Computed values

## N on O's site near the interface of amorphous HfO2 on amorphous InGaZn4O7, 2.8 Å into the amorphous HfO2 from interface 2, at a site bonded to 3 Hf + 1 Zn
HSE06 results
remark: one site in one model; includes a wider rearrangement of the stack; not converged with the cell's size; this method missed its lab check; includes rebonding
vertical level above valence band of amorphous InGaZn4O7 (charge +1 to +2): 0.26 eV
relaxation energy after the vertical transition (charge +1 to +2): 1.69 eV
mass-weighted displacement ΔQ between the charge states (+2/+1): 25.8 amu^½ Å